First-principles data

Calculations on Ta3InB (Pm-3m) (on the lattice of Zr3InB) with DFT-r2SCAN yield a density of states within about 0.2 eV of the Fermi energy of 1.253 states/eV per atom, an intraband plasma frequency ωp (isotropic average) of 3.196 eV and a direction-averaged ρλ of 11.81 10⁻¹⁶ Ω m².
With DFT (LDA), we obtain for GaSc₂ (I4/mmm) a density of states within about 0.2 eV of the Fermi energy of 0.974 states/eV per atom and an average vF of 2.435 10⁵ m/s.
Calculations on Ag2HfZn3 (P4/mmm) with DFT-PBEsol yield a density of states within about 0.2 eV of the Fermi energy of 0.405 states/eV per atom, a Voigt–Reuss–Hill shear modulus of 41.14 GPa, an E_VRH of 110.4 GPa, an elastic stiffness coefficient c11 of 146.1 GPa, an elastic stiffness coefficient c12 of 105.1 GPa and an elastic stiffness coefficient c13 of 102.0 GPa.
Calculations on In3IrAu2 (P4/mmm) with r2SCAN+D3(BJ)-ATM yield a density of states within about 0.2 eV of the Fermi energy of 0.340 states/eV per atom.
Measurements on unstrained Pt3Mn (Cu3Au type, Pm-3m) find an ordered moment of 3.64 μB (for Mn, ordered state). Calculations on Pt₃Mn (Pm-3m) (constrained to the MnFe₃ lattice) with OFR2 yield a density of states within about 0.2 eV of the Fermi energy of 0.707 states/eV per atom, an average vF of 4.412 10⁵ m/s, a spin polarization ratio near the Fermi energy of 40.77 % and a maximum spin magnetic moment on a single atom of 3.511 Bohr magnetons.
Calculations on SnLiPd₂ (Fm-3m) with r2SCAN+rVV10 yield a density of states within about 0.2 eV of the Fermi energy of 0.372 states/eV per atom and an average vF of 9.311 10⁵ m/s.
Calculations on Al₃PtTi₂ (Cmmm) with DFT-r2SCAN yield a density of states within about 0.2 eV of the Fermi energy of 0.602 states/eV per atom, an intraband plasma frequency ωp (isotropic average) of 3.750 eV and a direction-averaged ρλ of 14.17 10⁻¹⁶ Ω m².
Calculations on Ba2PdAgC (P4/mmm) with optB88-vdW yield a density of states within about 0.2 eV of the Fermi energy of 0.536 states/eV per atom.